MoOCl4 on hydroxylated anatase TiO2(001) with 4.7 terminal OH per nm², non-dissociative adsorption, θ = 0.78 nm⁻²
functional: RPBE-D3//r²SCAN+rVV10
remark: not checked against measurements; the real surface's reconstruction is left out
adsorption energy, negative when adsorption is favourable: -1.03 eV

HfCl4 on H-terminated Ge(110), all top-layer Ge dangling bonds capped by H, non-dissociative adsorption, θ = 0.74 nm⁻²
functional: RPBE-D3//r²SCAN+rVV10
remark: not checked against measurements
adsorption energy, negative when adsorption is favourable: -0.42 eV

H2 adsorbed on Si-terminated CoSi2(111) precovered with 2.0 Co(Cp) per nm², lateral cell area: 1.49 nm²
functional: optB88-vdW//rev-vdW-DF2
remark: the same calculation in rev-vdW-DF2 missed its lab check on clean surfaces
surface binding energy of the adsorbate, Eb (negative if bound): -0.12 eV

CO on the bare p(2×2)-reconstructed Si(100) surface with buckled dimers, non-dissociative adsorption, θ = 0.85 nm⁻²
functional: HSE06-D3//r²SCAN+rVV10
remark: the same calculation in r2SCAN+rVV10 missed its lab check
adsorption energy, negative when adsorption is favourable: -0.95 eV

SF6 adsorbed on the fluorinated m-HfO2(-111) surface with a surface F density of 18.3 nm⁻², non-dissociative adsorption, θ = 0.76 nm⁻²
functional: RPBE-D3//r²SCAN+rVV10
remark: not checked against measurements; the surface is metastable, as it has a lower form
adsorption energy, negative when adsorption is favourable: -0.14 eV

hexafluoroacetylacetone (enol) adsorbed on bare Si0.5Ge0.5(100), with buckled dimers (p(2×2)), non-dissociative adsorption, θ = 0.82 nm⁻²
functional: rev-vdW-DF2//r²SCAN+rVV10
remark: the same calculation in r2SCAN+rVV10 missed its lab check; one random arrangement of the alloy
adsorption energy, negative when adsorption is favourable: -2.11 eV

SiMe3(NMe2) adsorbed on hydroxylated monoclinic ZrO2(-111), with 4.5 bridging OH per nm², non-dissociative adsorption, θ = 0.75 nm⁻²
functional: HSE06-D3//r²SCAN+rVV10
remark: not checked against measurements; a bond of the surface opens
adsorption energy, negative when adsorption is favourable: -1.16 eV

NMe3 adsorbed on bare Cu(111), coverage 1.14 per nm², intact
functional: rev-vdW-DF2
remark: the same calculation in r2SCAN+rVV10 missed its lab check
adsorption energy, negative when adsorption is favourable: -0.82 eV

SF6 adsorbed on dried amorphous SiO2, with strained, exposed Si and 1.4 free OH per nm², coverage 0.69 per nm², intact
functional: RPBE-D3//r²SCAN+rVV10
remark: the same calculation in r2SCAN+rVV10 missed its lab check; one small patch, and a learned potential made the glass; the surface is metastable, as it has a lower form
adsorption energy, negative when adsorption is favourable: -0.27 eV

AlMeCl2 adsorbed on bare α-Al2O3(0001), coverage 0.73 per nm², intact
functional: r²SCAN+rVV10
remark: not checked against measurements; counts from the monomer, though the vapour can be largely dimers
adsorption energy, negative when adsorption is favourable: -5.03 eV

atomic O adsorbed on 4H-SiC(000-1), with one H on each top C atom, areal density of adsorbates: 1.02 nm⁻²
functional: RPBE-D3//r²SCAN+rVV10
remark: not checked against measurements; at best metastable, as a reacted form is lower in r2SCAN+rVV10; a bond of the surface opens
adsorption energy, negative when adsorption is favourable: -3.19 eV
E(adsorbate/surface) − E(surface) − ½E(O2): -0.30 eV

Cl adatom on Ru(0001) precovered with 7.9 Cl atoms per nm², lateral cell area: 1.02 nm²
functional: RPBE//rev-vdW-DF2
remark: the same calculation in rev-vdW-DF2 missed its lab check on clean surfaces
surface binding energy of the adsorbate, Eb (negative if bound): -1.87 eV
E_ads − E_ads(clean surface), positive if weaker: 1.52 eV

MoOF3 adsorbed on the Mo (321) facet
functional: r²SCAN+rVV10//rev-vdW-DF2
remark: the same calculation in rev-vdW-DF2 missed its lab check
surface binding energy of the adsorbate, Eb (negative if bound): -5.85 eV
ΔEf [Mo(s), HF(g), H2O(g), H2(g) reference]: -5.83 eV

HCl surface species on an WSi2(112) slab (tetragonal, Si-terminated)
functional: r²SCAN+rVV10//rev-vdW-DF2
remark: the same calculation in rev-vdW-DF2 missed its lab check
surface binding energy of the adsorbate, Eb (negative if bound): -0.29 eV

adsorbed SiH3F on Si-terminated C54-TiSi2(111)
functional: RPBE//rev-vdW-DF2
remark: the same calculation in rev-vdW-DF2 missed its lab check; some starts fell apart, so it may be short-lived
surface binding energy of the adsorbate, Eb (negative if bound): 0.09 eV
formation energy referenced to gas-phase HF, SiH4 and H2: -0.89 eV

SiCl4 adsorbed on fluorinated wurtzite ZnO(0001), with 5.6 bridging F per nm², coverage 0.92 per nm², intact
functional: rev-vdW-DF2//r²SCAN+rVV10
remark: not checked against measurements; the slab has an unscreened polarization field; at best metastable, as a reacted form is lower in r2SCAN+rVV10; a bond of the surface opens
adsorption energy, negative when adsorption is favourable: -1.08 eV

Ta(NMe2)5 adsorbed on bare Rh(111), non-dissociative adsorption, θ = 1.01 nm⁻²
functional: vdW-DF2
remark: the same calculation in r2SCAN+rVV10 missed its lab check; at best metastable, as a reacted form is lower in r2SCAN+rVV10
adsorption energy, negative when adsorption is favourable: -0.22 eV

CH3I adsorbed on Ni-terminated δ-Ni2Si(100) (axes b < a < c)
functional: rev-vdW-DF2
remark: this method missed its lab check
surface binding energy of the adsorbate, Eb (negative if bound): -1.15 eV
formation energy referenced to gas-phase CH4, HI and H2: -0.49 eV

AlH(CH3)Cl adsorbate on γ-phase TiAl(110) with Al termination
functional: optB88-vdW//rev-vdW-DF2
remark: the same calculation in rev-vdW-DF2 missed its lab check
surface binding energy of the adsorbate, Eb (negative if bound): -1.77 eV
ΔEf [Al(s), CH4(g), HCl(g), H2(g) reference]: -2.00 eV

Si2H6 adsorbed on a free monolayer of MoS2, coverage 0.72 per nm², intact
functional: ωB97M-V//r²SCAN+rVV10
remark: not checked against measurements
adsorption energy, negative when adsorption is favourable: -0.38 eV

HCl on chlorine-covered, Al-terminated θ-CuAl2(001) (Cl coverage 5.5 nm⁻²), lateral cell area: 1.46 nm²
functional: optB88-vdW//rev-vdW-DF2
remark: the same calculation in rev-vdW-DF2 missed its lab check on clean surfaces; an adsorbed state may be short-lived
surface binding energy of the adsorbate, Eb (negative if bound): -0.40 eV

AlClF2 adsorbed on the Al-terminated Al3Ta(110) surface
functional: r²SCAN+rVV10//rev-vdW-DF2
remark: the same calculation in rev-vdW-DF2 missed its lab check
surface binding energy of the adsorbate, Eb (negative if bound): -2.70 eV
ΔEf [Al(s), HCl(g), HF(g), H2(g) reference]: -6.28 eV

AlMe3 adsorbed on β-Si3N4(0001) with 6.0 NH2 and 6.0 NH per nm², non-dissociative adsorption, θ = 0.67 nm⁻²
functional: HSE06-D3//r²SCAN+rVV10
remark: not checked against measurements; counts from the monomer, though the vapour can be largely dimers
adsorption energy, negative when adsorption is favourable: -1.56 eV

NH3 adsorbed on Ir(111)
functional: RPBE//rev-vdW-DF2
remark: the same calculation in rev-vdW-DF2 missed its lab check
surface binding energy of the adsorbate, Eb (negative if bound): -0.74 eV